Compound  Case  Method  Bond distance between titanium and the oxo oxygen [Å]  Minimum Ti–O(H2O) bond distance [Å]  Largest Ti–Ow bond distance [Å]
aqueous [TiO(H2O)5]²⁺  octahedral, singlet  B3LYP-D4/C-PCM with no outer waters  1.616  2.069  2.309